DFT results

PBE0-D3(BJ) gives the gas-phase reaction Zn(acac)2(AsH3) → Zn(acac)2 + AsH3 (acac: acetylacetonato) (remark: a ligand is only loosely held) a Zn-As distance to the leaving ligand in the reactant of 3.904 Å, a total Wiberg-Mayer bond order to the leaving ligand of 0.00, a Bader charge on the leaving ligand in the reactant of 0.00 e and an electronic dissociation energy to unrelaxed fragments of 19 kJ/mol.